Simulation summary

- La2Os4GaCu3C2 [I4mm]: DFT-PBEsol volume 15.3 Å³/atom
- LaAuAsH (11-20) [P3m1], 6.5 Å thick: DFT-HSE06 (remark: doubtful: it includes the strain energy of another functional's geometry) surface energy 0.71 J/m2
- V2Pt3 (110) [I4/mmm], 7.6 Å thick: r²SCAN+SOC work function 4.94 eV
- Zr4RhGe [I422], Sn-on-Ge substitution, substituted fraction x = 1/4: DFT-r2SCAN density of states within about 0.4 eV of the Fermi level 0.953 states/eV per atom
- Sr3InAlSi2 (010) [Imm2], 4.8 Å thick: DFT-r2SCAN work function 2.49 eV
- SnGeS2Se2 [C2/m]: r²SCAN+D3(BJ) volume 23.3 Å³/atom
- Ti2TaW2Mo4 (100) [C2/m], 19.1 Å thick: GAM density of states within about 0.2 eV of the Fermi level 0.895 states/eV per atom
- tetragonal scheelite BiVO4 [I41/a], Re substituting for V, 1 in 4: RS-DDH (remark: doubtful) net spin moment of the cell 0.500 μB, largest spin moment on one atom 0.146 μB
- AgIn3Sb2Te2 [P-4m2], Cd-on-In substitution (next to 2 Sb and 2 Te), substituted fraction x = 1/12: SCAN+rVV10 (remark: doubtful: it includes the strain energy of another functional's geometry) substitution energy 0.35 eV
- MgPb2I6 [C2/m], 2D sheet, 3 ML: r²SCAN+D3(BJ) electron affinity 3.38 eV
- beta-germanium nitride: HSE12s calculated widest gap near the Fermi level 4.160 eV, calculated gap between filled and empty levels 4.160 eV
- Ta4Mo (101) [I4/mmm], 9.5 Å thick: DFT-r2SCAN density of states within about 0.2 eV of the Fermi level 0.986 states/eV per atom